Simulation summary

An O atom (bonded to 1 In and 2 Ga; 3.37 Å from the defect) at interstitial H (charge -1; as a hydroxyl; nearest metals Zn at 2.2 Å, Ga at 2.2 Å, Ga at 2.6 Å, Zn at 2.8 Å and In at 3.1 Å) in amorphous InGaZnO4 was studied in HSE06 on r2SCAN geometries (remark: such values missed their lab check; a learned potential made the glass; metals trap two of the electrons, and in HSE06 such forms are almost never as stable as charge +1; includes a lasting rearrangement of the glass), where its quadrupole coupling C_Q of ¹⁷O equals 5.06 MHz.